{"compound": "CsRbK₂OI₂", "space_group": "I4mm", "method": "PBEsol", "remark": "without LO-TO splitting", "ω_max(Γ) [cm-1]": 264}
{"compound": "barium magnesium copper silicide BaMgCu₂Si₂", "space_group": "P3̄m1", "method": "MACE-MPA-0 (machine-learned potential)", "remark": "without LO-TO splitting", "ω_max(Γ) [cm-1]": 276}
{"compound": "intermetallic La₂MnSn", "space_group": "R3m", "method": "PBEsol", "remark": "not the ground state; without LO-TO splitting", "ω_max(Γ) [cm-1]": 202}
{"compound": "GaAl₂B₂P₅", "space_group": "Imm2", "method": "PBEsol", "remark": "without LO-TO splitting", "ω_max(Γ) [cm-1]": 678}
{"compound": "LaInN", "space_group": "P4/nmm", "method": "HSE06", "remark": "without LO-TO splitting", "ω_max(Γ) [cm-1]": 491}
{"compound": "BeCd₃S₂Se₂", "space_group": "R3m", "method": "PBEsol", "remark": "without LO-TO splitting", "ω_max(Γ) [cm-1]": 587}
{"compound": "Mg3Zr", "space_group": "P4/mmm", "method": "PET-OMAD-S (machine-learned potential)", "remark": "without LO-TO splitting", "ω_max(Γ) [cm-1]": 255}
{"compound": "intermetallic NbTaMo₄", "space_group": "Cmmm", "method": "PBEsol", "remark": "without LO-TO splitting", "ω_max(Γ) [cm-1]": 271}
{"compound": "lithium cadmium tin bromide Li₂CdSnBr₆", "space_group": "R3", "system": "(101̄0) in-plane biaxial strain of +1.5%, no out-of-plane cell relaxation", "method": "r2SCAN", "remark": "without LO-TO splitting", "ω_max(Γ) [cm-1]": 214}
{"compound": "intermetallic CaNi₂Zn₂", "space_group": "I4/mmm", "method": "HSE06", "remark": "without LO-TO splitting", "ω_max(Γ) [cm-1]": 226}
{"compound": "intermetallic PdIn₂", "space_group": "I4/mcm", "method": "SevenNet-0 (machine-learned potential)", "remark": "without LO-TO splitting", "ω_max(Γ) [cm-1]": 165}
{"compound": "Al2PAs", "space_group": "R-3m", "system": "+0.8% biaxial strain in the (0001) plane", "method": "PET-OMat-S (machine-learned potential)", "remark": "without LO-TO splitting", "ω_max(Γ) [cm-1]": 327}
{"compound": "platinum zinc fluoride PtZnF₆", "space_group": "R3̄", "system": "keeping the PtHgF₆ lattice", "method": "PBEsol", "remark": "without LO-TO splitting", "ω_max(Γ) [cm-1]": 583}
{"compound": "LaFeNiSi2", "space_group": "I-4m2", "method": "r2SCAN", "remark": "without LO-TO splitting", "ω_max(Γ) [cm-1]": 376}
{"compound": "intermetallic V₃Pd₂", "space_group": "I4/mmm", "method": "PBEsol", "remark": "without LO-TO splitting", "ω_max(Γ) [cm-1]": 328}
{"compound": "fluorite-type PtSn₂", "system": "+1% (111) biaxial strain", "method": "PBEsol", "remark": "without LO-TO splitting", "ω_max(Γ) [cm-1]": 144}
{"compound": "In₂Ga₄AsP₃Sb₂", "space_group": "C2", "system": "keeping the In₂Al₄AsP₃Sb₂ lattice", "method": "PBEsol", "remark": "without LO-TO splitting", "ω_max(Γ) [cm-1]": 324}
{"compound": "K₂BeGeTe₄", "space_group": "I4̄", "method": "r2SCAN", "remark": "without LO-TO splitting", "ω_max(Γ) [cm-1]": 436}
{"compound": "MgGaAlSeS₂Te", "space_group": "P1", "method": "PBEsol", "remark": "without LO-TO splitting", "ω_max(Γ) [cm-1]": 428}
{"compound": "platinum nickel silicide PtNi₂Si₄", "space_group": "R3̄m", "method": "PBEsol", "remark": "without LO-TO splitting", "ω_max(Γ) [cm-1]": 383}
{"compound": "ScHfSnN", "space_group": "P-3m1", "method": "PET-OMAD-S (machine-learned potential)", "remark": "without LO-TO splitting", "ω_max(Γ) [cm-1]": 508}
{"compound": "GaAsSSe₃", "space_group": "P1", "system": "keeping the GaPSSe₃ lattice", "method": "r2SCAN", "remark": "without LO-TO splitting", "ω_max(Γ) [cm-1]": 389}
{"compound": "PbAs2Te4", "space_group": "R-3m", "method": "optB88-vdW", "remark": "without LO-TO splitting", "ω_max(Γ) [cm-1]": 177}
{"compound": "intermetallic CaScTaCu₂", "space_group": "I4̄m2", "method": "PET-MAD-S 1.6 (machine-learned potential)", "remark": "doubtful: it relaxed to a cell whose proportions differ from the given one's by over 8%; without LO-TO splitting", "ω_max(Γ) [cm-1]": 252}